Simulation summary

compound & system & theory & remark & molecular adsorption energy (negative if bound) [eV] \\
\hline
W (110), bare & tetrakis(tert-butoxo)hafnium adsorbed on a full inhibitor layer of butanethiol (bound by BuSH → C4H9* + S* + ½ H2; 2.7 per nm²), less one molecule per cell,, simulation cell cross-section 1.48 nm² & r2SCAN+rVV10 & not checked against measurements & -1.25 \\
Mo (110), bare & Mo(CO)6 adsorbed on a full inhibitor layer of butanal (bound by butanal → C4H7O* + ½ H2; 5.9 per nm²), simulation cell cross-section 1.54 nm² & rev-vdW-DF2//r2SCAN+rVV10 & not checked against measurements & -0.39 \\
HfO₂ (amorphous, bare surface) & tetrakis(ethylmethylamido)hafnium adsorbed, simulation cell cross-section 1.19 nm² & rev-vdW-DF2//r2SCAN+rVV10 & this method missed its lab check on desorption; crowded by its periodic images; one patch of a glass that a learned potential made; the adsorbed molecule has a nearly broken bond & -3.05 \\
amorphous Si₃N₄ with 4.3×10¹⁴ cm⁻² NH₂ and 4.3×10¹⁴ cm⁻² NH & HfCl4 adsorbed on a full inhibitor layer of acetylacetone (enol) (bound by Hacac + NH2* → C5H7O2* + NH3; 3.4 per nm²), less one molecule per cell,, simulation cell cross-section 1.16 nm² & HSE06-D3(BJ)//r2SCAN+rVV10 & not checked against measurements; one patch of a glass that a learned potential made; the slab has a lower form & -1.53 \\